Calculated properties

At the hybrid DFT (HSE06) level, interstitial Ru in monoclinic HfO2 [P21/c] (net spin 2 μB at charge +4 and 1 μB at charge +3) (remark: an unsure charge correction; such values missed their lab check) shows a relaxation energy (charge +4, from the geometry of charge +3) of 0.91 eV, a Huang Rhys factor (charge +4, from the geometry of charge +3) of 22, an effective phonon energy (charge +4, along the +4/+3 configuration coordinate) of 33 meV, a relaxation energy (charge +3, from the geometry of charge +4) of 0.97 eV, a Huang Rhys factor (charge +3, from the geometry of charge +4) of 24 and an effective phonon energy (charge +3, along the +4/+3 configuration coordinate) of 34 meV.